Crystal	Space group	System	Theory	Remark	Result
alpha′-Ag3In	Pm-3m	averaged over orientations, single crystal with fully diffuse surfaces	RPBE + a Boltzmann size-effect model	not checked against measurements; its bulk resistivity comes from a calculation that missed its lab check	ρ(295 K) of a square wire, w = h = 5 nm 26.0 μΩ cm; ρ(295 K) of a square wire, w = h = 10 nm 16.4 μΩ cm; ρ(295 K) of a square wire, w = h = 20 nm 11.5 μΩ cm; ρ(295 K) of a square wire, w = h = 50 nm 8.58 μΩ cm
polar orthorhombic (Pca21) ZrO2 with Zn on 6.25% of the cation sites and compensating vacancies on 3.12% of the O sites	-	stress-free, one quasi-random Zr30Zn2O62 cell, uniform polarization reversal through the tetragonal structure	DFT-r2SCAN	the same calculation in r2SCAN+rVV10 missed its lab check; real films switch at far lower fields	forward intrinsic coercive field (maximum-slope estimate from the switching path) 5.3 MV/cm; E$_c$ (intrinsic, max. path slope, backward) 7.1 MV/cm
adsorbate-free Ir(111)	-	C atom (in C9H15Pt; bonded to 3 H and Pt; C-Pt 2.05 Å) of the adsorbed product of the step Pt(MeCp)Me3 → C9H15Pt* + H* (Pt(MeCp)Me3 dissociates at a C-H bond of the ring's methyl), adsorbed at an areal density of 0.98/nm²	r2SCAN+rVV10	the product may have lower forms	r(C-H) 1.09 Å; height along the surface normal, measured from the adsorbate-free slab's topmost heavy atom 5.7 Å
indium gallium oxide (amorphous, 1 In per 1 Ga)	-	Ga atom (bonded to 4 O; 3.46 Å from the defect) at interstitial H (charge -1; as H on metal; nearest metals Ga at 1.8 Å, In at 2.0 Å, In at 2.7 Å, In at 3.1 Å and In at 3.4 Å)	DFT-r2SCAN	not checked against measurements; a learned potential made the glass; usually not the lowest form at this charge; includes a lasting rearrangement of the glass; without the cell's charged background, about 0.2 eV higher per unit of positive charge; with the core hole its sign may differ	initial-state ΔBE(Ga 1s) vs. the Ga mean in the defect-free film -0.16 eV; initial-state Ga 1s core-level binding energy shift relative to the same atom in the defect-free structure -0.17 eV